Calculated properties

compound	method	result
TiN on 2.5 nm HfO2 and 0.4 nm SiO2, oxygen plane with 3 N	our DFT code (LDA)	gate-source threshold voltage 0.0462 V; log₁₀ J_g -4.11 A/cm²; effective WF 4.25 eV; work of separation 7.79 J/m^2
TiC/HfO2 (2.1 nm)/SiO2 (0.7 nm) gate stack with 3 vacancies in the oxygen plane, 4 vacancies in the contact plane and 3 N in the second plane	VASP (PBE)	gate-source threshold voltage 0.375 V; log₁₀ J_g -5.66 A/cm²; channel carrier density n_s 4.52 10¹²/cm²; effective WF 4.58 eV